[transition-state theory on optB88-vdW//r2SCAN+rVV10] bare (110) face of molybdenum, reaction [O]* + Mo(CO)6 → [O]Mo(CO)5* + CO at a full inhibitor layer of pivalic acid (bound by tBuCOOH → C5H9O* + O* + ½ H2; 2.6 per nm²), 1.54 nm² cell, gas at 10 Pa (remark: not checked against measurements; no saddle was found; the products lie above the transition state; with estimated vibrations): log10 of the site-normalised forward rate (s⁻¹) at 250 °C, reverse step neglected = -10.4
[ωB97M-V without VV10//ωB97X-D3(BJ)] gaseous RhOI2, name: diiodooxorhodium (remark: not checked against measurements): rotationally averaged electronic polarisability in the static limit = 17.4 Å3
[optB88-vdW//rev-vdW-DF2] AlFI2 adsorbed on Al-terminated Al3Ta(110) (remark: the same calculation in rev-vdW-DF2 missed its lab check on binding energies): harmonic-oscillator adsorption free energy at 10 Pa, 200 °C = -1.24 eV, harmonic-oscillator adsorption free energy at 10 Pa, 300 °C = -0.96 eV, harmonic-oscillator adsorption free energy at 10 Pa, 400 °C = -0.69 eV
[harmonic transition-state theory on RPBE//rev-vdW-DF2] reaction Ru(dmbd)(CO)3* + O* → Ru(CO)3* + CH3C(CH2)C(CH2)(CH3)O* on Ru(0001) precovered with 5.0 O per nm², 1.59 nm² cell, dmbd: 2,3-dimethylbutadiene (remark: only an estimate, as no saddle converged; may be too fast, as any rise to the separated fragments isn't counted): log10 of the forward reaction rate per site in s⁻¹ at unit coverages and 200 °C = -19.8, log10 of the forward reaction rate per site in s⁻¹ at unit coverages and 300 °C = -13.5, log10 of the forward reaction rate per site in s⁻¹ at unit coverages and 400 °C = -9.1
[TASK on r2SCAN geometries] Ti-doped InGaZnO4 (R3m, 11.1% of Zn sites substituted, 1.4×10²¹ cm⁻³), crystal with Ga and Zn in separate layers, periodic array of neutral dopants, at the undoped r2SCAN lattice, no spin-orbit coupling (remark: not checked against measurements): calculated band gap of the pristine host = 2.671 eV
[r2SCAN+rVV10] a free-standing (0001) film of 8 cation layers cut from α (corundum, R-3c) Al2O3, indexed on a 4.8 × 4.8 × 13.0 Å cell, with 2 HF taken up on each face per 20 Å² cell (remark: the same calculation in HSE06 missed its lab check; sensitive to the arrangement of H; the k-mesh can miss a band edge): bulk-referenced IP of the surface with the higher vacuum energy = 7.35 eV, bulk-referenced ionization potential on the side with the lower vacuum level = 5.86 eV
[r2SCAN on HSE06 geometries] cubic diamond (C), substitutional Cl, charge -1, spin 1, about C2v symmetry, nucleus: C with 4 C at 1.53 to 1.56 Å, 2.56 Å from the atom with the most spin, mean of 4 alike (remark: in a test radical the isotropic part was over 25% off the all-electron value): ¹³C Fermi contact term a = 9.28 MHz, b(¹³C) (where A∥ = a + 2b) = 0.70 MHz
[hybrid DFT (HSE06)] Ge dangling bond back-bonded to three Ge atoms near the GeO2/Ge(001) interface, 1.5 Å into the Ge from interface 2, total charge +1, reaction: Ge-H + H in a bond of the channel → bare Ge + H2 (remark: one path at one site in one model; the reactants have a lower arrangement; not checked against measurements): forward energy barrier = 0.79 eV, total-energy change from initial to final state = 0.07 eV
[B2GP-PLYP-D3(BJ)//ωB97X-D3(BJ)] gaseous Co(NH2)(chd)⁻, quartet, anion of: amido(1,3-cyclohexadiene)cobalt (remark: the doublet is spin-contaminated, so the true gap may differ much; a ground state's spin is unsure): ΔE_el(quartet → doublet) = -0.40 eV
[DFT (r2SCAN)] gallium nitride (GaN) [No. 186], wurtzite structure, under a constant hydrostatic tension of 2 GPa, in shear on (0001) along [1-100], other stresses relaxed, stress and strain counted from the hydrostatic state: interatomic distance of the most elongated Ga-N neighbor pair at 35% applied shear strain = 2.133 Å, interatomic distance of the most elongated Ga-N neighbor pair at 35.9% applied shear strain = 2.168 Å
[DFT (r2SCAN)] N_O with added H near the a-HfO2/a-InGa3Zn2O8 interface, 6.4 Å into the amorphous InGa3Zn2O8 from interface 1 (remark: one site in one model; the passivant doesn't stay bonded at the defect; not checked against measurements): reaction energy for defect passivation using H2 molecules as source or sink of atoms, Fermi level at the middle of the amorphous InGa3Zn2O8 band gap (exothermic negative) = -2.32 eV
[transition-state theory on PBEsol with r2SCAN+rVV10's prefactor] single Ru adatom on Cu(111) with Zr in a quarter of its top layer (remark: not checked against measurements; the adatom is metastable, as it's lower once it enters or rearranges the surface; the added element's arrangement is assumed): hopping rate per path in the easiest direction at 25 °C = 4.2e+06 s⁻¹, hopping rate per path in the easiest direction at 100 °C = 5.8e+07 s⁻¹, hopping rate per path in the easiest direction at 250 °C = 1.2e+09 s⁻¹, hopping rate per path in the easiest direction at 400 °C = 6.2e+09 s⁻¹
[transition-state theory on rev-vdW-DF2//r2SCAN+rVV10] Si(100)-(2×1), with one H on each dimer atom, (2,4-dimethylpentadienyl)(ethylcyclopentadienyl)ruthenium adsorbed, 1.18 nm² cell (remark: not checked against measurements; crowded by its periodic images): Arrhenius activation energy of molecular desorption at 250 °C = 0.52 eV, lg(k_des/s⁻¹), molecular desorption, T = 150 °C = 11.5, lg(k_des/s⁻¹), molecular desorption, T = 250 °C = 12.7
[HSE06 (relaxed in HSE06)] O vacancy in amorphous Ga–Zn–O with a cation ratio Ga:Zn of 1:2, 156-atom sample no. 7 (remark: a learned potential made the glass; not checked against measurements; corrected for the glass's own relaxation): migration energy for long-range transport measured from the global-minimum site, charge state +2 = 1.62 eV
[LAK on r2SCAN geometries] non-crystalline In–Ga–Zn oxide with [In]:[Ga]:[Zn] = 4:2:3, O atom (bonded to 4 In at 2.10 to 2.32 Å), defect-free, quenched sample 1 (remark: such values missed their lab check; a learned potential made the glass; the sign means little, as η is near 1): ¹⁷O NMR quadrupolar coupling parameter C_Q = -1.89 MHz
[rev-vdW-DF2] dissociation of adsorbed Ti(C2H5)F3 into adsorbed TiF3 and C2H5 on the Al-terminated Al3Ti(110) surface (remark: this method puts whole depositions too far uphill): reaction energy relative to isolated adsorbed species, without coadsorbate interactions = 0.60 eV
[ωB97M(2)//PBE0-D3(BJ)] the gas-phase reaction Pt(MeCp)Me3 + NH3 → Pt(MeCp)Me2(NH2) + CH4 (remark: not checked against measurements): reaction enthalpy change, ΔH_rxn (298 K) = 20.8 kJ/mol
[a collision-limit estimate on ωB97M-V//PBE0-D3(BJ)] gas-phase reaction GeMe3(OiPr) → GeMe3 + OiPr (remark: not checked against measurements): log10 of the upper-bound first-order rate constant (s⁻¹) in the high-pressure limit at 200 °C = -24.1, log10 of the upper-bound first-order rate constant (s⁻¹) in the high-pressure limit at 300 °C = -16.5, log10 of the upper-bound first-order rate constant (s⁻¹) in the high-pressure limit at 400 °C = -11.1
[ωB97M-V//ωB97X-D3(BJ)] gas-phase dissociative electron attachment e⁻ + AlCl3(NCMe) → AlCl2(NCMe) + Cl⁻, NCMe: acetonitrile (remark: not checked against measurements): thermochemical threshold E_th(0 K) = 1.85 eV
[RPBE//rev-vdW-DF2] elementary step CH2NH2* + * → CHNH2* + H* on C54-TiSi2(111) with Si termination: forward activation barrier from the adsorbed reactant = 1.21 eV
[RPBE at r2SCAN's lattice] wurtzite AlN [P63mc], interstitial H next to interstitial N, charge 0, C1 symmetry, local vibrational mode: the 2nd highest of 4, a bend or wag of H across its bond to N: vibrational frequency in the harmonic approximation = 1449 cm-1
[r2SCAN with HSE06 band edges] zinc-blende GaAs [F-43m], Ta on Ga's site: lowest stable charge state q = 0.00 e
[B3LYP-D4/C-PCM] the third transition state in the aqueous oxidation of the Si-As bond of Si(OH)3-AsH2 (a cluster model of arsenic-doped silicon) by peracetic acid, 3 further explicit waters, etchant at 1 mol/L, multistep oxidation; at this point: Si-As breaks: Si–As(leaving group) distance = 2.677 Å, absolute value of the imaginary frequency = 97 cm-1
[r2SCAN-D4//PBE0-D3(BJ)] gas-phase reaction ZnH(nPr) → Zn + C3H8 (remark: not checked against measurements): reaction enthalpy change, ΔH_rxn (298 K) = -28.1 kJ/mol